First-principles data

hexagonal HfNbGaC [P-6m2]
functional: PBEsol
density of states within about 0.2 eV of the Fermi level: 0.298 states/eV per atom
shear modulus (Hill average): 108.4 GPa
Young's modulus (Hill average): 269.2 GPa
elastic constant C11: 311.2 GPa
elastic constant C12: 103.6 GPa
elastic constant C13: 114.6 GPa

hexagonal IrNi5 [P-62m]
functional: HSEsol
density of states within about 0.2 eV of the Fermi level: 0.389 states/eV per atom
spin polarisation near the Fermi level: -42.05 %
largest spin moment on one atom: 0.946 μB

MgHfPtZn [P42/mmc], +3.6% biaxial strain in the (001) plane
functional: r2SCAN
density of states within about 0.2 eV of the Fermi level: 0.392 states/eV per atom
mean in-plane stress, positive in tension: 3.859 GPa

BaPdGa6 [P4/mmm], +2% biaxial strain in the (001) plane
functional: TM
density of states within about 0.2 eV of the Fermi level: 0.383 states/eV per atom